crystal & case & theory & remark & mean initial-state O 1s binding-energy shift (relative to the same atoms without the defect) [eV] \\
\hline
non-crystalline In–Ga–Zn oxide with [In]:[Ga]:[Zn] = 2:3:1 & 13 non-hydroxyl O atoms (those within 4 Å of the defect) at interstitial H (charge -1; as a hydroxyl; nearest metals Zn at 2.2 Å, In at 2.4 Å, In at 2.6 Å, In at 2.8 Å and Ga at 3.3 Å) & r2SCAN & not checked against measurements; a learned potential made the glass; metals trap two of the electrons, and in HSE06 such forms are almost never as stable as charge +1; without the cell's charged background, about 0.2 eV higher per unit of positive charge & -0.02 \\